Co2Fe4TeSe5 (P-6m2) | DFT-r2SCAN | magnetic moment 0.00 μB per atom
Li2CuTaS4 (P-42m) | DFT-r2SCAN | magnetic moment 0.00 μB per atom
SnMoO2F6 (Amm2) | r²SCAN+U+rVV10 | magnetic moment 0.00 μB per atom
Al2BiSb (I-42d) | r²SCAN+rVV10 | magnetic moment 0.00 μB per atom
ThBeB3 (P4/mbm) | DFT-r2SCAN | magnetic moment 0.00 μB per atom
Hf3GeO8 (P-43m) | DFT-r2SCAN | magnetic moment 0.00 μB per atom
Nb3C2N (P-3m1) | DFT-r2SCAN | magnetic moment 0.00 μB per atom
Ba6PdTi2O11 (Immm) | DFT-r2SCAN | magnetic moment 0.00 μB per atom
Sn3TeSe2 (P3m1) | r²SCAN+rVV10 | magnetic moment 0.00 μB per atom
Li2ZnCl4 (Fd-3m) | DFT-r2SCAN | magnetic moment 0.00 μB per atom
Sr4Dy2NiAl2O11 (Immm) | DFT-r2SCAN (remark: 4f moments left out) | magnetic moment 0.00 μB per atom
Bi3AlO6 (Cmc21) | r²SCANh | magnetic moment 0.00 μB per atom
Mn2AsTe (P-6m2) | DFT-r2SCAN | magnetic moment 0.00 μB per atom
Cd2Nb2O7 (Fd-3m) | DFT-r2SCAN | magnetic moment 0.00 μB per atom
Ba3GeO (Pnma) | DFT-r2SCAN | magnetic moment 0.00 μB per atom
Sb2P3N7 (C2/c) | DFT-r2SCAN | magnetic moment 0.00 μB per atom
Ga2SiTe (I-42d) | r²SCAN+rVV10 | magnetic moment 0.00 μB per atom
NaInTe2 (R-3m) | DFT-HSE06 | magnetic moment 0.00 μB per atom
Cs2Au (Pbcn) | DFT-r2SCAN (remark: the magnetic order is undecided) | magnetic moment 0.19 μB per atom
PdAu3H (P4/nmm) | DFT-r2SCAN | magnetic moment 0.00 μB per atom
ordered MoSe0.5S1.5 (P3m1) | HSE06+D3 | magnetic moment 0.00 μB per atom
Pt2HfS6 (P3m1) | r²SCAN+rVV10 | magnetic moment 0.00 μB per atom
CuHg2GaTe4 (Pmn21) | r²SCAN+rVV10 | magnetic moment 0.00 μB per atom
Nb2MoO8 (Cmm2) | r²SCAN+rVV10 | magnetic moment 0.00 μB per atom
NaTlBi4 (Pmmm) | r²SCAN+rVV10 | magnetic moment 0.00 μB per atom
Y2MgZrS6 (P21/c) | r²SCAN+rVV10 | magnetic moment 0.00 μB per atom
RbAgSiTe3 (P213) | r²SCAN+rVV10 | magnetic moment 0.00 μB per atom
ZnFeO2 (P-4m2) | PBE0 | magnetic moment 0.00 μB per atom
NiO(OH) (Cm) | r²SCAN+U | magnetic moment 0.25 μB per atom
SrCa2Sn3N6 (P-3m1) | r²SCAN+rVV10 | magnetic moment 0.00 μB per atom
NaLa3In2Se8 (Cmc21) | DFT-r2SCAN | magnetic moment 0.00 μB per atom
La7ScMo6O30 (R-3) | r²SCAN+U | magnetic moment 0.00 μB per atom